Compound & Case & Method & Remark & Result \\
\hline
gaseous SiMeCl2 & name: dichloro(methyl)silicon & ωB97M-V//ωB97X-D3(BJ) & not checked against measurements & vertical ionization potential 8.33 eV; AIE 7.13 eV; electron affinity (vertical) 1.35 eV; vertical photodetachment energy of the anion 3.00 eV \\
gaseous CrF3 & name: chromium trifluoride & PBE0-D3(BJ)//ωB97X-D3(BJ) & not checked against measurements & vertical ionization potential 11.69 eV; AIE 11.41 eV; electron affinity (vertical) 1.23 eV; adiabatic EA 2.26 eV; vertical photodetachment energy of the anion 3.42 eV \\
gaseous HCN & name: hydrogen cyanide & r2SCAN-D4//ωB97X-D3(BJ) & this method's mean absolute error is over its lab check's limit & vertical ionization potential 13.66 eV \\
gaseous Ta(NtBu)H3 & name: (tert-butylimido)trihydridotantalum & B2GP-PLYP-D3(BJ)//ωB97X-D3(BJ) & not checked against measurements & vertical ionization potential 9.82 eV; ionization energy (adiabatic, cation rearranged) 8.26 eV; electron affinity (vertical) 0.33 eV; adiabatic EA 0.60 eV; vertical photodetachment energy of the anion 0.93 eV \\